DFT results

When YIn5 (Cmmm) is calculated with r2SCAN meta-GGA, the mean formation energy of a set of vacancies is 0.12 eV.
We ran HISS on tetragonal AgCd₃₂Be₇Te₄₀ (I-4) and found that its calculated HISS band gap is 0.00 eV.
We ran r2SCAN+rVV10 on tetragonal Ga₄SnSb₂Te (I-42m) and found that its theoretical density is 5.51 g/cm^3, its energy above the lowest-energy combination of other phases is 21 meV atom⁻¹ and its cohesive energy of the solid is 3.15 eV atom⁻¹.
When hexagonal Hf₄C₃Sb (P6₃/mmc) is calculated with r2SCAN+rVV10, the formation enthalpy is -1.00 eV atom⁻¹.
When a (0 1 0)-oriented surface of monoclinic calcium thiogallate (P2₁/c) is calculated with r2SCAN meta-GGA, the surface formation energy is 0.61 J m-2.
When a (1 1 0)-oriented surface of monoclinic RhSn₇W₈O₃₂ (C2) is calculated with r2SCAN meta-GGA, the surface formation energy is 0.43 J m-2.
When rhombohedral magnesium zirconate (R3c) is calculated with the study of doping limits (r2SCAN, against HSE06's band edges), the n-type pinning energy below the CBM is 0.987 eV and the VBM-referenced Fermi energy at the hole-doping limit is 2.21 eV.
When Ba3Sc2O6 (I4/mmm) is calculated with r2SCAN meta-GGA, the theoretical density is 5.38 g/cm^3, the energy above the lowest-energy combination of other phases is -11 meV atom⁻¹ and the cohesive energy of the solid is 6.16 eV atom⁻¹.